Computed values

| compound | symmetry | system | functional | remark | result | experimental value |
|---|---|---|---|---|---|---|
| TlInSeTe | Ima2, No. 46 | +2% biaxial strain in the (010) plane | HSE06@PBE | - | calculated band gap 0.9 eV | - |
| PtNi4CuAl6 | Pm, No. 6 | +1% uniaxial strain along [010] | AM05 | - | density of states within about 0.4 eV of the Fermi level 0.330 states/eV per atom | - |
| Pb2Sb2O5 | P-3m1, No. 164 | - | rVV10 | - | formation energy -1.1 eV/atom | - |
| hcp scandium | P6_3/mmc, No. 194 | at 6 GPa | DFT (PBEsol) | - | lowest optical phonon at the zone centre (negative if imaginary) 143.9 cm⁻¹ | - |
| chromium(III) nitride | I4/mmm, No. 139 | - | DFT (PBE) | - | lattice constant a 2.932 Å; lattice constant c 4.119 Å; density 6.192 g/cm³; mean distance to the nearest neighbour 2.060 Å | CrN (fcc, Fm-3m): density = 6.12 g/cm³ |
| PbSi3C2Ge2 | P3m1, No. 156 | at 4 GPa | DFT-LDA | - | calculated band gap 0.0 eV | - |
| ordered SnS0.6Te0.4 | R-3m, No. 166 | - | SevenNet-l3i5 (machine-learned potential) | without LO-TO splitting | highest zone-center phonon 209 cm-1 | - |
| Hf4SO7 | P1 | -2% uniaxial strain along [010] | DFT-LDA | - | calculated band gap 3.2 eV | - |
| Ti3VO8 | P-4m2 | at 7.5 GPa | DFT (PBE) | - | magnetic moment 0.1 μB/atom | - |
| NbZr3O8 | R-3m, No. 166 | at 2.5 GPa | DFT (PBE) | - | volume 11 Å³/atom | - |
| Ti2Sn3S10 | C2/m, No. 12 | +2.25% uniaxial strain along [010] | PET-MAD-S 1.6+D3(BJ) (machine-learned potential) | - | volume 22 Å³/atom | - |
| ZrPtS4 | - | atomically thin sheet, +1.6% uniaxial strain along a shortest lattice vector, other dimensions held | revPBE | - | ionization potential 6.0 eV | - |
| ScSi2NbO8 | I-4m2, No. 119 | -3.6% biaxial strain in the (110) plane | r2SCAN meta-GGA | - | hole mass (harmonic mean over directions) 2.494 m_e; energy relative to the unstrained cell 32.79 meV/atom; mean in-plane stress, positive in tension -14.03 GPa | - |
| h-boron nitride | - | at 3 GPa | DFT-LDA | - | calculated band gap 3.0 eV | BN (hexagonal, P63/mmc) at ambient pressure: band gap = 5.97 eV (bulk) |
| Fe3Co2Ni3 | P-4m2, No. 115 | - | DFT (PBEsol) | - | formation energy 0.0 eV/atom | - |
| ordered Zr0.5Ti0.5Si2 | F222, No. 22 | - | DFT (PBE) | - | density of states within about 0.2 eV of the Fermi level 0.347 states/eV per atom | - |
| Ti3W3C5 | Cm | +2.4% biaxial strain in the (001) plane, other dimensions held | DFT (PBEsol) | - | mean distance to the nearest neighbour 2.074 Å; shortest distance from C to its first shell of neighbours 2.025 Å; longest distance from C to its first shell of neighbours 2.239 Å | - |
| PbTa2O6 | Pnma | -0.8% uniaxial strain along [001] | DFT (PBEsol) | doubtful | hole mass (harmonic mean over directions) 0.943 m_e | - |
| Sc4Al3N7 | R-3m, No. 166 | -2% biaxial strain in the (0001) plane | r2SCAN meta-GGA | - | electron effective mass 0.36 m_e | - |
| CdBrI | - | sheet | DFT (PBE) | without LO-TO splitting | highest zone-center phonon 153 cm-1 | - |
| Au | Im-3m | - | WC | - | mean Fermi velocity 13.93 10⁵ m/s | - |
| Fe3CoTe4 | P-4m2, No. 115 | -3% biaxial strain in the (001) plane | rev-vdW-DF2 | - | density of states within about 0.2 eV of the Fermi level 0.986 states/eV per atom; spin polarisation near the Fermi level -13.06 %; largest spin moment on one atom 1.993 μB; energy relative to the unstrained cell 14.32 meV/atom; mean in-plane stress, positive in tension -3.064 GPa | - |
| SiGe | R3m | - | DFT (PBEsol) | - | volume 21 Å³/atom | - |
| M'-lutetium orthotantalate | - | - | DFT (PBEsol) | - | hole mass (harmonic mean over directions) 1.915 m_e | - |